* the reaction BH2OC(CH3)(CHC(CH3)(O))* → acac* + BH2* on Rh(100), acac: acetylacetonate: harmonic transition-state theory on r2SCAN+rVV10//rev-vdW-DF2 (remark: the same calculation in rev-vdW-DF2 missed its lab check on barriers; further bonds break past the saddle) log10 k_b (s⁻¹ per site, unit coverages) at 300 °C -0.9, common logarithm of the reaction probability per molecule striking the surface from the gas at 300 °C 0.0
* reaction NiCl2* + H* → NiCl* + HCl* on Ni-terminated δ-Ni2Si(100) (axes b < a < c) precovered with 11.5 H per nm², 1.05 nm² surface supercell: harmonic transition-state theory on rev-vdW-DF2 (remark: this method missed its lab check on clean surfaces' barriers; an adsorbed state may be short-lived; the layer rearranges into a higher form than its reference, and a lower one may exist; the path's real top is probably higher; only an estimate, as no saddle converged) log10 k_b (s⁻¹ per site, unit coverages) at 300 °C 5.8
* reaction Al(dmap)(CH3)2* → Al(CH3)2* + dmap* on Ni(111), dmap: 1-dimethylamino-2-propoxide: harmonic transition-state theory on RPBE//rev-vdW-DF2 (remark: only an estimate, as no saddle converged; further bonds break past the saddle) log10 k_b (s⁻¹ per site, unit coverages) at 300 °C 2.0, common logarithm of the reaction probability per molecule striking the surface from the gas at 300 °C -24.0
* dissociation of adsorbed CH4 into CH3* and H* on the Co/Si-terminated (100) surface of CoSi at a CH3 precoverage of 6.8 nm⁻², 1.17 nm² surface supercell: harmonic transition-state theory on r2SCAN+rVV10//rev-vdW-DF2 (remark: the same calculation in rev-vdW-DF2 missed its lab check on clean surfaces' barriers; the layer rearranges into a higher form than its reference, and a lower one may exist; the slab's lower magnetic state isn't used) log10 k_b (s⁻¹ per site, unit coverages) at 300 °C 11.4
* reaction Hf(CH3)2Cp2* + H* → Hf(CH3)Cp2* + CH4* on Hf/N-terminated HfN(100): harmonic transition-state theory on rev-vdW-DF2 (remark: this method missed its lab check on barriers; further bonds break past the saddle) log10 k_b (s⁻¹ per site, unit coverages) at 300 °C -7.5
* splitting of surface-bound SiH3Cl into surface-bound SiH2Cl and H on the Ni/Si-terminated (111) face of NiSi already carrying 2.6 PF3 adsorbates per square nanometer, 1.16 nm² surface supercell: harmonic transition-state theory on RPBE//rev-vdW-DF2 log10 k_b (s⁻¹ per site, unit coverages) at 300 °C -2.8, log10 of the unblocked reaction probability per gas-surface encounter at 300 °C (no blocking by the layer) -13.1
* reaction Ru(PhEt)(chd)* → Ru(cyclo[CH2CHCHCHCHCH])(PhEt)* + H* on Ru(10-15), PhEt: ethylbenzene, chd: 1,3-cyclohexadiene: harmonic transition-state theory on r2SCAN+rVV10//rev-vdW-DF2 (remark: the same calculation in rev-vdW-DF2 missed its lab check on barriers; an adsorbate's ring lies on the surface, and has nearly left its metal) log10 k_b (s⁻¹ per site, unit coverages) at 300 °C 5.3
* reaction Al(CH3)* + H* → Al* + CH4* on Al/Cu-terminated η2-CuAl(001) (axes b < c < a): harmonic transition-state theory on optB88-vdW//rev-vdW-DF2 (remark: the same calculation in rev-vdW-DF2 missed its lab check on barriers) log10 k_b (s⁻¹ per site, unit coverages) at 300 °C -1.3
* reaction Ti(cyclo[CCHCHCHCH])(N(CH3)2)3* → Ti(N(CH3)2)3* + cyclo[CCHCHCHCH]* on Si/Ti-terminated C54-TiSi2(131) (axes a < b < c): harmonic transition-state theory on rev-vdW-DF2 (remark: this method missed its lab check on barriers; the barrier may be too low, as DFT didn't follow the whole path) log10 k_b (s⁻¹ per site, unit coverages) at 300 °C -8.5
* the reaction Ir(cod)(Cp)* + O* → Ir(cyclo[CCH2CH2CHCHCH2CH2CH])(Cp)* + OH* on Ir(211), cod: 1,5-cyclooctadiene: harmonic transition-state theory on optB88-vdW//rev-vdW-DF2 (remark: the same calculation in rev-vdW-DF2 missed its lab check on barriers; the barrier may be far too high, as the path may not begin at the reactant's lowest pose) log10 k_b (s⁻¹ per site, unit coverages) at 300 °C -15.9
* reaction MoO(EtCp)* → Mo(EtCp)* + O* on Mo(110): harmonic transition-state theory on optB88-vdW//rev-vdW-DF2 (remark: the same calculation in rev-vdW-DF2 missed its lab check on barriers; an adsorbate's ring lies on the surface, and has nearly left its metal) log10 k_b (s⁻¹ per site, unit coverages) at 300 °C 7.1
* surface reaction Mo(NH3)P(ads) → MoP(ads) + NH3(ads) on Mo/N-terminated β-Mo2N(001): harmonic transition-state theory on rev-vdW-DF2 (remark: this method missed its lab check on barriers; the program warned about an electronic state) log10 k_b (s⁻¹ per site, unit coverages) at 300 °C 7.0
* bimolecular surface reaction of WF6 and SiH3 adsorbates to WF5 and SiH3F adsorbates on the (110) face of tungsten: harmonic transition-state theory on RPBE//rev-vdW-DF2 (remark: DFT didn't follow the whole path) log10 k_b (s⁻¹ per site, unit coverages) at 300 °C -3.7
* Co(PF3)4* fragmentation step giving Co(PF3)3* + PF3* on an Co(0001) slab: harmonic transition-state theory on optB88-vdW//rev-vdW-DF2 (remark: the same calculation in rev-vdW-DF2 missed its lab check on barriers; a bond is so stretched that an adsorbate may be little more than its pieces; a ligand is bound by another atom than usual) log10 k_b (s⁻¹ per site, unit coverages) at 300 °C -8.7
* cyclo[CH2CH2CHCHCH2CHCHCH]* → cyclo[CH2CHCHCH2CHCHCHCH]* + H* on Al/Cu-terminated θ-CuAl2(101): harmonic transition-state theory on RPBE//rev-vdW-DF2 (remark: the surface itself rearranges) log10 k_b (s⁻¹ per site, unit coverages) at 300 °C 9.7
* the reaction Si3H8* + F* → SiH3SiH2SiH2* + HF* on Si-terminated TaSi2(10-12) precovered with 15.7 F per nm², 1.53 nm² cell: harmonic transition-state theory on RPBE//rev-vdW-DF2 (remark: the surface itself rearranges; the layer rearranges into a lower form than its reference; the layer has a lower arrangement that the search missed; the barrier may be far too high, as the path may not begin at the reactant's lowest pose; the layer rearranges into a higher form than its reference, and a lower one may exist; the search may have missed a lower arrangement of the layer; may include a further rebuilding of the surface) log10 k_b (s⁻¹ per site, unit coverages) at 300 °C -7.6
* the reaction Al(CH3CH(CH2)CH3)3* + ZrF4* → Al(CH3CH(CH2)CH3)3F* + ZrF3* on Al-terminated D023-ZrAl3(110): harmonic transition-state theory on r2SCAN+rVV10//rev-vdW-DF2 (remark: the same calculation in rev-vdW-DF2 missed its lab check on barriers; the path may rise further; only an estimate, as no saddle converged; a reactant or product has no intact minimum) log10 k_b (s⁻¹ per site, unit coverages) at 300 °C 2.0
* the reaction Si3H8* → SiH3SiH2SiH2* + H* on Ru/Si-terminated CsCl-type RuSi(110) precovered with 14.4 Si per nm², 0.97 nm² cell: harmonic transition-state theory on rev-vdW-DF2 (remark: this method missed its lab check on clean surfaces' barriers; the surface itself rearranges) log10 k_b (s⁻¹ per site, unit coverages) at 300 °C 3.5
* scission of Si3H8* into SiH3SiH2* and SiH3* on Si-terminated MoSi2 (112) in its tetragonal form, precovered with 5.6 I atoms per nm², 1.24 nm² surface supercell: harmonic transition-state theory on rev-vdW-DF2 (remark: this method missed its lab check on clean surfaces' barriers; the surface itself rearranges; the layer rearranges into a higher form than its reference, and a lower one may exist; the barrier may be far too high, as the path may not begin at the reactant's lowest pose; the search may have missed a lower arrangement of the layer; only an estimate, as no saddle converged) log10 k_b (s⁻¹ per site, unit coverages) at 300 °C -8.7
* reaction Ti(CH3)2Cp2* → Ti(cyclo[CCHCHCHCH])(CH3)2(Cp)* + H* on Si-terminated TiSi(210) (axes b < c < a): harmonic transition-state theory on r2SCAN+rVV10//rev-vdW-DF2 (remark: the same calculation in rev-vdW-DF2 missed its lab check on barriers; an adsorbate's ring lies on the surface, and has nearly left its metal) log10 k_b (s⁻¹ per site, unit coverages) at 300 °C -1.7
* SiClI3(ads) → SiClI2(ads) + I(ads) on HfSi(210) (Si termination, b < c < a setting): harmonic transition-state theory on optB88-vdW//rev-vdW-DF2 (remark: the same calculation in rev-vdW-DF2 missed its lab check on barriers; it probably has a faster way to split) log10 k_b (s⁻¹ per site, unit coverages) at 300 °C 6.8, common logarithm of the reaction probability per molecule striking the surface from the gas at 300 °C 0.0
* the reaction Al(CH3)3* → Al(CH3)2* + CH3* on Al-terminated Al3Ti(110) precovered with 3.6 N(CH3)2 per nm², 1.4 nm² cell: harmonic transition-state theory on rev-vdW-DF2 (remark: this method missed its lab check on clean surfaces' barriers; the layer rearranges into a higher form than its reference, and a lower one may exist; an adsorbed state may be short-lived; the barrier may be far too high, as the top wasn't joined to the reactant; no saddle, as the path falls straight to the products; further bonds break past the saddle) log10 k_b (s⁻¹ per site, unit coverages) at 300 °C 3.3
* the reaction SiH3Cl* → SiH2Cl* + H* on Si-terminated tetragonal WSi2(112) precovered with 8.0 Cl per nm², 1.24 nm² cell: harmonic transition-state theory on RPBE//rev-vdW-DF2 (remark: the surface itself rearranges; the layer rearranges into a lower form than its reference; the layer rearranges into a higher form than its reference, and a lower one may exist; the layer has a lower arrangement that the search missed; may include a further rebuilding of the surface) log10 k_b (s⁻¹ per site, unit coverages) at 300 °C 1.2
* H transfer to the surface (Si3H8* → SiH3SiH2SiH2* + H*) on the Si-terminated Mo3Si(110) slab with a preadsorbed Br layer of 7.4 atoms nm⁻², 1.35 nm² surface supercell: harmonic transition-state theory on optB88-vdW//rev-vdW-DF2 (remark: the same calculation in rev-vdW-DF2 missed its lab check on clean surfaces' barriers; the layer rearranges into a higher form than its reference, and a lower one may exist; only an estimate, as no saddle converged) log10 k_b (s⁻¹ per site, unit coverages) at 300 °C 4.7, log10 of the unblocked reaction probability per gas-surface encounter at 300 °C (no blocking by the layer) -12.8